| crystal | system | functional | remark | result |
|---|---|---|---|---|
| the reaction Si(CH3)(OC(CF3)(CHC(CF3)(O)))* → SiOC(CF3)(CHC(CF3)(O))* + CH3* on Cu(111) | - | harmonic transition-state theory on optB88-vdW//rev-vdW-DF2 | the same calculation in rev-vdW-DF2 missed its lab check on barriers | base-10 logarithm of the forward reaction rate constant in s⁻¹ at 200 °C -4.7; base-10 logarithm of the forward reaction rate constant in s⁻¹ at 300 °C -1.7; base-10 logarithm of the forward reaction rate constant in s⁻¹ at 400 °C 0.5; 300 °C reverse rate constant per site at unit coverages, log10(k/s⁻¹) 9.7 |
| gaseous ZnCl2(py) | name: dichloro(pyridine)zinc | ωB97M-V//ωB97X-D3(BJ) | - | chlorine 3p content of the orbital vacated by vertical electron removal 91 %; root-mean-square orbital radius r_rms of the electron removed by vertical ionization 2.0 angstrom |
| SiO2 on the polar faces of 4H-SiC (model 3) | Si atom (bonded to 4 C at 1.86 to 1.99 Å; 0.8 Å into the 4H-SiC from the interface at the Si face (0001) of 4H-SiC) in a stack | r²SCAN ΔSCF on HSE06 geometries | atoms' shifts narrowly missed their lab check; one small model of the interface; the frozen core made Si's shifts 12% too large in test molecules | ΔBE(Si 2p) vs. the 4H-SiC interior mean -0.10 eV |
| amorphous ternary oxide containing indium and zinc in a mole ratio of 1 to 1 | O atom (bonded to 3 In and 1 Zn at 2.19 to 2.26 Å), pristine structure from quench run 2 | HSE06 on r²SCAN geometries | such values missed their lab check; a learned potential made the glass | ¹⁷O NMR quadrupolar coupling parameter C_Q -2.78 MHz |
| SiH3OC(CF3)(CHC(CF3)(O)) on Ir(111) | - | rev-vdW-DF2 | some starts fell apart, so it may be short-lived | longest O–C bond in the adsorbed species 1.32 angstrom; max. C-C bond length (adsorbate) 1.56 angstrom; O–Si bond distance in the adsorbate 1.71 angstrom; longest Si–H bond in the adsorbed species 1.49 angstrom; longest C–F bond in the adsorbed species 1.36 angstrom |
| molybdenum | Cr_Mo center | r²SCAN | the same calculation in PBEsol missed its lab check | diagonal component of the isotropic elastic dipole tensor, P11 = P22 = P33 (positive for lattice expansion) -5.9 eV |
| oxygen vacancy in amorphous Ga–Zn–O (Ga:Zn = 1:2) | 156-atom model no. 2 | DD-PBE0 + transition-state theory with r²SCAN prefactors | a learned potential made the glass; not checked against measurements; corrected for the glass's own relaxation | Ea of defect diffusion in charge state +2, 100–400 °C 1.84 eV; log10 of the diffusion pre-exponential factor D0 in cm²/s, charge state +2, 100 to 400 °C -2.8 |
| tetragonal (P42/nmc) HfO2 co-doped with Gd on 12.5% and Ti on 6.25% of the cation sites, with compensating vacancies on 3.12% of the O sites | zero external stress, random alloy modelled by one Hf26Gd4Ti2O62 SQS | DFT-LDA | not checked against measurements; the tetragonal cell is distorted, and is tetragonal only on average; nearer to cubic than to tetragonal | average high-frequency dielectric constant ε∞ 5.17 |
| gaseous Ir(iPr-amd) | name: (N,N'-diisopropylacetamidinato)iridium | PBE0-D3(BJ)//ωB97X-D3(BJ) | not checked against measurements | IE_v 5.87 eV; adiabatic ionization potential 5.73 eV; vertical first electron affinity 0.33 eV |
| Cu2O(100) with bridging OH at an areal density of 5.6/nm², standing in for copper's native oxide | tetrakis(dimethylamido)hafnium adsorbed on a full inhibitor layer of aniline (bound by aniline + OH* → C6H6N* + H2O; 4.2 per nm²), less one molecule per cell,, surface cell area 1.43 nm² | r²SCAN+rVV10 | - | d_min(H_molecule–H_inhibitor) 1.97 angstrom; Hf height of the precursor above the pristine layer's top heavy atom 1.5 angstrom; Q_Bader(adsorbate) 0.02 e |
| MeOH adsorbed on bare monoclinic WO3(001) | molecularly adsorbed at 0.92 per nm² | RPBE-D3//r²SCAN+rVV10 | - | adsorption energy (negative if bound) -0.88 eV |
| β-Si3N4(0001) with surface densities of 6.0 NH2/nm² and 6.0 NH/nm² | etch step (*N)2(*NH)SiF + H2O(g) → (*N)(*NH)SiF(OH) + *NH (H2O breaking the Si-N back bond (to *N)), 1.50 nm² supercell | ωB97M-V//r²SCAN+rVV10 | not checked against measurements | adsorption energy of the unreacted molecule (negative = exothermic) -0.42 eV; product energy with respect to the separated reactants 0.37 eV; lowest reaction energy found among the sites, separated reactants to product -0.05 eV |